DFT results

Al1 As4 In3 [Cm, monoclinic], neutral indium-on-arsenic antisite defect (site 4 of 8), 48-atom cell by r2SCAN+D3(BJ) (remark: doubtful: the moment doesn't fit the electron count, so bands are partly filled on this k-mesh) -> total magnetization of the cell 0.667 Bohr magnetons, highest spin moment of any atom 0.088 Bohr magnetons
Co1 O6 Sb2 [P-31m, trigonal], neutral cobalt-on-antimony antisite defect, 27-atom cell by WC (remark: not the ground state) -> total magnetization of the cell 11 Bohr magnetons, highest spin moment of any atom 2.698 Bohr magnetons
Br3 Nb1 Te1 [P2/c, monoclinic], neutral missing bromine atom (site 1 of 3), 40-atom cell by DFT (r2SCAN) -> total magnetization of the cell 1 Bohr magnetons, highest spin moment of any atom 0.637 Bohr magnetons
Al3 As6 B1 Ga2 [Cm, monoclinic], neutral native gallium interstitial, 72-atom cell by DFT (LDA) -> total magnetization of the cell 1 Bohr magnetons, highest spin moment of any atom 0.349 Bohr magnetons
KAsSe2 [Cc], Cl substituting for Se (site 2 of 4), 1 in 16 by DFT (r2SCAN) -> total magnetization of the cell 1.002 Bohr magnetons, highest spin moment of any atom 0.312 Bohr magnetons
Sr2LuNbO6 [P21/c], neutral Sr vacancy, 40-atom cell by WC -> total magnetization of the cell 2 Bohr magnetons, highest spin moment of any atom 0.188 Bohr magnetons
In3 N2 P1 [P1, triclinic], neutral native nitrogen interstitial, 24-atom cell by DFT (r2SCAN) (remark: doubtful: the moment doesn't fit the electron count, so bands are partly filled on this k-mesh) -> total magnetization of the cell 1.114 Bohr magnetons, highest spin moment of any atom 0.273 Bohr magnetons
Ag1 O8 Pd6 Y1 [Pm-3, cubic], nitrogen-on-oxygen substitution, 1 in 16 by DFT (r2SCAN) (remark: doubtful: the moment doesn't fit the electron count, so bands are partly filled on this k-mesh) -> total magnetization of the cell 1.15 Bohr magnetons, highest spin moment of any atom 0.436 Bohr magnetons
wurtzite MgSe [P63mc], Pt substituting for Mg, 1 in 24 by DFT (r2SCAN) -> total magnetization of the cell 2 Bohr magnetons, highest spin moment of any atom 0.959 Bohr magnetons
Br1 Cs3 H2 [P-3m1, trigonal], neutral missing cesium atom (next to 6 H), 24-atom cell by DFT (r2SCAN) -> total magnetization of the cell 1 Bohr magnetons, highest spin moment of any atom 0.064 Bohr magnetons
UMnO4 [Imma], Cu substituting for Mn, 1 in 4 by PBEsol+SOC (remark: doubtful: the moment doesn't fit the electron count, so bands are partly filled on this k-mesh) -> total magnetization of the cell 13.82 Bohr magnetons, highest spin moment of any atom 3.919 Bohr magnetons, maximum magnitude of the site-projected orbital moment 0.322 Bohr magnetons
Al1 Na1 P2 S6 [Fdd2, orthorhombic], bromine-on-sulfur substitution (site 2 of 3), 1 in 24 by DFT (LDA) -> total magnetization of the cell 1 Bohr magnetons, highest spin moment of any atom 0.350 Bohr magnetons
ilmenite-type LiNbO3 [R-3], Pb substituting for Nb, 1 in 8 by r2SCAN+rVV10 -> total magnetization of the cell 1 Bohr magnetons, highest spin moment of any atom 0.164 Bohr magnetons
HPbOI, P substituting for O in a sheet, 16.7% P by r2SCAN+rVV10 (remark: doubtful) -> total magnetization of the cell 0.500 Bohr magnetons, highest spin moment of any atom 0.062 Bohr magnetons
tetragonal SrMoO4, gadolinium-on-strontium substitution, 1 in 4 by DFT (PBEsol) (remark: doubtful) -> total magnetization of the cell 6.776 Bohr magnetons, highest spin moment of any atom 6.819 Bohr magnetons
Cl6 Cu2 In1 Tl1 [R-3, rhombohedral], titanium-on-indium substitution, 1 in 4 by EV93 -> total magnetization of the cell 1.001 Bohr magnetons, highest spin moment of any atom 0.962 Bohr magnetons
Cr1 Cu1 S3 Sr1 [P21/m, monoclinic], fluorine-on-sulfur substitution (next to 3 Cr), 8.33% F by DFT (r2SCAN) -> total magnetization of the cell 13 Bohr magnetons, highest spin moment of any atom 3.207 Bohr magnetons
Ba3ZrTi2O9 [Amm2], F substituting for O (next to 1 Ti), 1 in 18 by r2SCAN+D3(BJ)-ATM (remark: doubtful: the moment doesn't fit the electron count, so bands are partly filled on this k-mesh) -> total magnetization of the cell 0.875 Bohr magnetons, highest spin moment of any atom 0.274 Bohr magnetons
Cd1 O3 Ti1 [Pmc21, orthorhombic], vanadium-on-titanium substitution, 1 in 8 by DFT (r2SCAN) -> total magnetization of the cell 1 Bohr magnetons, highest spin moment of any atom 0.785 Bohr magnetons
O3 Sr2 Zn1 [Immm, orthorhombic], phosphorus-on-oxygen substitution (next to 1 Zn), 1 in 15 by DFT (PBEsol) -> total magnetization of the cell 1 Bohr magnetons, highest spin moment of any atom 0.317 Bohr magnetons
As2 Hg1 O7 Sr1 [P-1, triclinic], nitrogen-on-oxygen substitution (site 4 of 7), 1 in 28 by DFT (PBEsol) -> total magnetization of the cell 1 Bohr magnetons, highest spin moment of any atom 0.582 Bohr magnetons
LN-type ZnTiO3, silver-on-zinc substitution, 12.5% Ag by DFT (r2SCAN) -> total magnetization of the cell 1 Bohr magnetons, highest spin moment of any atom 0.417 Bohr magnetons
Cl5 Cs2 Sc1 [P4/mmm, tetragonal], hafnium-on-scandium substitution, 1 in 4 by PBEsol+SOC -> total magnetization of the cell 0.991 Bohr magnetons, highest spin moment of any atom 0.355 Bohr magnetons, maximum magnitude of the site-projected orbital moment 0.296 Bohr magnetons
Ag2 Hg1 S4 Si1 [Pmn21, orthorhombic], antimony-on-mercury substitution, 1 in 4 by r2SCAN+D3(BJ)-ATM -> total magnetization of the cell 1 Bohr magnetons, highest spin moment of any atom 0.288 Bohr magnetons